Simulation summary

When hexagonal RhNi3Ti3 (P6_3/m) is calculated with DFT (r2SCAN), the real part of the dielectric constant at a wavelength of 633 nm is 9.0 and the optical dielectric constant (imaginary part, 633 nm) is 31.

When bcc Nd is calculated with DFT (r2SCAN), the real part of the dielectric constant at a wavelength of 633 nm is -5.7 and the optical dielectric constant (imaginary part, 633 nm) is 14.

When orthorhombic PdRhTi4 (Cmmm) is calculated with DFT (r2SCAN), the real part of the dielectric constant at a wavelength of 633 nm is -1.2 and the optical dielectric constant (imaginary part, 633 nm) is 33.

We ran DFT (r2SCAN) on W4Al11 (P-1) and found that its real part of the dielectric constant at a wavelength of 633 nm is 13 and its optical dielectric constant (imaginary part, 633 nm) is 19.

When monoclinic Nb5S2 (C2/c) is calculated with DFT (r2SCAN), the real part of the dielectric constant at a wavelength of 633 nm is 2.6 and the optical dielectric constant (imaginary part, 633 nm) is 28.

When monoclinic BiAgPd3 (P2_1/m) is calculated with DFT (r2SCAN), the real part of the dielectric constant at a wavelength of 633 nm is -7.2 and the optical dielectric constant (imaginary part, 633 nm) is 19.

We ran DFT (r2SCAN) on orthorhombic NiLa2C4 (Ibam) and found that its real part of the dielectric constant at a wavelength of 633 nm is 4.0 and its optical dielectric constant (imaginary part, 633 nm) is 12.

When rhombohedral TiZr3Hf3N8 (R-3m) is calculated with DFT (r2SCAN), the real part of the dielectric constant at a wavelength of 633 nm is -4.0 and the optical dielectric constant (imaginary part, 633 nm) is 1.9.

We ran DFT (r2SCAN) on monoclinic AuAg4Sb (Pm) and found that its real part of the dielectric constant at a wavelength of 633 nm is -14 and its optical dielectric constant (imaginary part, 633 nm) is 15.

When Sc2Rh3In (P4/mmm) is calculated with DFT (r2SCAN), the real part of the dielectric constant at a wavelength of 633 nm is -2.1 and the optical dielectric constant (imaginary part, 633 nm) is 14.

When tetragonal InZrRu2 (P4/mmm) is calculated with DFT (r2SCAN), the real part of the dielectric constant at a wavelength of 633 nm is 13 and the optical dielectric constant (imaginary part, 633 nm) is 18.

We ran r²SCAN+rVV10 on monoclinic Hf2ScSr3As6 (C2/m) and found that its real part of the dielectric constant at a wavelength of 633 nm is 6.2 and its optical dielectric constant (imaginary part, 633 nm) is 12.

When monoclinic SnPd8P2 (C2/m) is calculated with DFT (r2SCAN), the real part of the dielectric constant at a wavelength of 633 nm is -4.0 and the optical dielectric constant (imaginary part, 633 nm) is 17.

When cubic ScB12 is calculated with DFT (r2SCAN), the real part of the dielectric constant at a wavelength of 633 nm is 9.5 and the optical dielectric constant (imaginary part, 633 nm) is 5.9.

When La2NiSn2 (C2/m) is calculated with DFT (r2SCAN), the real part of the dielectric constant at a wavelength of 633 nm is 4.5 and the optical dielectric constant (imaginary part, 633 nm) is 15.

We ran r²SCAN+rVV10 on NH4InI3 (Pmm2) and found that its real part of the dielectric constant at a wavelength of 633 nm is 3.4 and its optical dielectric constant (imaginary part, 633 nm) is 0.45.

When monoclinic Ti2Hf2C3 (C2/m) is calculated with DFT (r2SCAN), the real part of the dielectric constant at a wavelength of 633 nm is 6.2 and the optical dielectric constant (imaginary part, 633 nm) is 14.

When YFe2Si2 (I4/mmm) is calculated with DFT (r2SCAN), the real part of the dielectric constant at a wavelength of 633 nm is 1.3 and the optical dielectric constant (imaginary part, 633 nm) is 16.

When tetragonal NiFe8 (I4/mmm) is calculated with DFT (r2SCAN), the real part of the dielectric constant at a wavelength of 633 nm is -3.8 and the optical dielectric constant (imaginary part, 633 nm) is 20.

We ran DFT (r2SCAN) on trigonal Zn2Pt2ScLa (P-3m1) and found that its real part of the dielectric constant at a wavelength of 633 nm is -6.4 and its optical dielectric constant (imaginary part, 633 nm) is 13.

We ran DFT (r2SCAN) on TaNiAu (Imm2) and found that its real part of the dielectric constant at a wavelength of 633 nm is 13 and its optical dielectric constant (imaginary part, 633 nm) is 20.

When orthorhombic Mg13Li3 (Amm2) is calculated with DFT (r2SCAN), the real part of the dielectric constant at a wavelength of 633 nm is -30 and the optical dielectric constant (imaginary part, 633 nm) is 13.

We ran DFT (r2SCAN) on tetragonal Al5NbTi2 (I4/mmm) and found that its real part of the dielectric constant at a wavelength of 633 nm is 3.6 and its optical dielectric constant (imaginary part, 633 nm) is 26.

When orthorhombic MoW2Nb3 (Imma) is calculated with DFT (r2SCAN), the real part of the dielectric constant at a wavelength of 633 nm is -4.2 and the optical dielectric constant (imaginary part, 633 nm) is 19.

We ran DFT (r2SCAN) on monoclinic Ga2AgMg6 (C2/m) and found that its real part of the dielectric constant at a wavelength of 633 nm is -28 and its optical dielectric constant (imaginary part, 633 nm) is 24.

We ran DFT (r2SCAN) on tetragonal AgIrLa2C (P4/mmm) and found that its real part of the dielectric constant at a wavelength of 633 nm is -5.9 and its optical dielectric constant (imaginary part, 633 nm) is 16.

When cubic Be15Cu8Ta6 (Fm-3m) is calculated with DFT (r2SCAN), the real part of the dielectric constant at a wavelength of 633 nm is -2.8 and the optical dielectric constant (imaginary part, 633 nm) is 22.

We ran DFT (r2SCAN) on tetragonal CuPt4Sr2As3 (P-4m2) and found that its real part of the dielectric constant at a wavelength of 633 nm is 1.4 and its optical dielectric constant (imaginary part, 633 nm) is 16.

We ran DFT (r2SCAN) on tetragonal Zn4Zr3Se (I4/mcm) and found that its real part of the dielectric constant at a wavelength of 633 nm is -1.2 and its optical dielectric constant (imaginary part, 633 nm) is 22.

We ran DFT (r2SCAN) on orthorhombic RhSbO4 (Cmmm) and found that its real part of the dielectric constant at a wavelength of 633 nm is 7.5 and its optical dielectric constant (imaginary part, 633 nm) is 1.2.

When tetragonal IrLaAs (I4_1md) is calculated with DFT (r2SCAN), the real part of the dielectric constant at a wavelength of 633 nm is 5.9 and the optical dielectric constant (imaginary part, 633 nm) is 18.

When hexagonal HfSi2 (P6_222) is calculated with DFT (r2SCAN), the real part of the dielectric constant at a wavelength of 633 nm is 8.5 and the optical dielectric constant (imaginary part, 633 nm) is 21.